First-principles data

* Hf2OSe (space group P63/mmc): SevenNet-0 (machine-learned potential) (remark: doubtful: it relaxed to a cell whose proportions differ from the given one's by over 8%) heat of formation -1.7 eV atom⁻¹
* YRhGe3 (space group I4mm, tetragonal): OFR2 heat of formation -0.6 eV atom⁻¹
* Ga3AlN2P2 (space group Amm2, orthorhombic): WC heat of formation -0.4 eV atom⁻¹
* YIn2Ga2 (space group I4/mmm, tetragonal): DFT-HSE06 heat of formation -0.2 eV atom⁻¹
* RbNa2CuO2 (space group I4/mmm, tetragonal): WC heat of formation -1.2 eV atom⁻¹
* Zr2Ta2Pt (space group I4/mmm, tetragonal): PET-OMAD-S (machine-learned potential) heat of formation -0.4 eV atom⁻¹
* HfZr2S3Se3 (space group P3m1): DFT (LDA) heat of formation -1.5 eV atom⁻¹
* Sc4Pd3AuAg4 (space group Imm2, orthorhombic): SevenNet-l3i5 (machine-learned potential) heat of formation -0.6 eV atom⁻¹
* Ir4Ni (space group R-3m, rhombohedral): PET-OMat-S (machine-learned potential) heat of formation 0.0 eV atom⁻¹
* HgCd3S3Se (space group R3m): DFT (LDA) heat of formation -0.6 eV atom⁻¹
* HfMoZrCN2 (space group Cmcm): DFT-r2SCAN heat of formation -1.1 eV atom⁻¹
* WMoGe2Si2 (space group Amm2, orthorhombic): PET-OMat-S (machine-learned potential) heat of formation -0.2 eV atom⁻¹
* V2CSn (space group R-3m, rhombohedral): DFT-HSE06 heat of formation -0.4 eV atom⁻¹
* RuCoNi2Si8 (space group P4/mmm, tetragonal): DFT-HSE06 heat of formation -0.4 eV atom⁻¹
* V2ZnN (space group P63/mmc, hexagonal): DFT-HSE06 (remark: doubtful: it includes the strain energy of another functional's geometry) heat of formation -0.7 eV atom⁻¹
* Ru2PtAl3 (space group Cmmm, orthorhombic): DFT (LDA) (remark: doubtful: it includes the strain energy of another functional's geometry) heat of formation -0.8 eV atom⁻¹
* Zr3ScAg4Ga4 (space group C2/m): DFT-PBEsol heat of formation -0.4 eV atom⁻¹
* LuGa4N5 (space group I4/m, tetragonal): PET-OMAD-S+D3(BJ) (machine-learned potential) heat of formation -0.6 eV atom⁻¹
* Hf3ZrO8 (space group P1): MACE-MPA-0 (machine-learned potential) heat of formation -3.7 eV atom⁻¹
* Pt4Ni3PdSi4 (space group I-42m, tetragonal): DFT-r2SCAN heat of formation -0.6 eV atom⁻¹
* NiIn4Cu2 (space group I4/mmm): SevenNet-0 (machine-learned potential) heat of formation 0.0 eV atom⁻¹
* NaAsCO (space group R-3): DFT (LDA) heat of formation -0.1 eV atom⁻¹
* ScZr3N (space group Pm-3m, cubic): DFT (LDA) heat of formation -0.9 eV atom⁻¹
* CsRbH2S2 (space group Pm, monoclinic): DFT-r2SCAN heat of formation -0.9 eV atom⁻¹
* MgCd4SSe4 (space group R3m, rhombohedral): DFT-r2SCAN heat of formation -0.9 eV atom⁻¹
* PbSi4C2Ge3 (space group Imm2): DFT (LDA) (remark: doubtful: it includes the strain energy of another functional's geometry) heat of formation 0.3 eV atom⁻¹
* Ba5SrB2P2O6 (space group P-6m2, hexagonal): DFT-r2SCAN heat of formation -2.5 eV atom⁻¹
* RhPt5 (space group C2/m): DFT-HSE06 heat of formation 0.0 eV atom⁻¹
* Ga2Se2Te (space group Immm): DFT (LDA) heat of formation -0.3 eV atom⁻¹
* ScAl2N3 (space group Immm, orthorhombic): DFT-PBEsol heat of formation -1.6 eV atom⁻¹
* BeCd3ZnTe5 (space group R3m, rhombohedral): DFT (LDA) (remark: doubtful: it includes the strain energy of another functional's geometry) heat of formation -0.3 eV atom⁻¹
* LaCuZnGa2 (space group I-4m2, tetragonal): DFT-r2SCAN heat of formation -0.5 eV atom⁻¹